First-principles data

one-shot HSE06 on r2SCAN+rVV10 orbitals and geometries predicts that a polar o-phase (Pca21) HfO2 (001) film with 2 layers of metal ions and vacuum on both sides (c as polar axis, positive polar surface functionalized with OH⁻ and negative one with H⁺, areal density 1 per 26 Å² each) (remark: not checked against measurements; sensitive to the arrangement of H; the k-mesh can miss a band edge) has an ionization potential of the positively poled surface of 7.49 eV, an ionisation potential at the negatively polarised face of 7.18 eV, an E_vac − E_CBM at the positive polar face of 2.32 eV, an electron affinity χ of the negatively poled surface of 2.00 eV and a computed bandgap energy (counting any surface states) of 5.2 eV.